First-principles data

r2SCAN+rVV10 with HSE06 band edges gives P63/mmc CuAlO2(10-10) on Fd-3m Ge(100) a valence band step from Ge to CuAlO2 of -1.97 eV and a conduction band step from Ge to CuAlO2 of 0.865 eV.

r2SCAN+rVV10 with HSE06 band edges predicts that PbTe(110) grown on Y2SiO5(20-1), lattice match 4 has a valence band step from Y2SiO5 to PbTe of 3.47 eV and a conduction band step from Y2SiO5 to PbTe of -2.70 eV.

r2SCAN+rVV10 with HSE06 band edges gives Rb2CaH4(001) grown on hexagonal MoTe2(0001) a valence band step from MoTe2 to Rb2CaH4 of -0.200 eV and a conduction band step from MoTe2 to Rb2CaH4 of 3.02 eV.

r2SCAN+rVV10 with HSE06 band edges predicts that CdP2(110) grown on MoSe2(0001) has a valence band step from MoSe2 to CdP2 of 0.346 eV and a conduction band step from MoSe2 to CdP2 of 1.06 eV.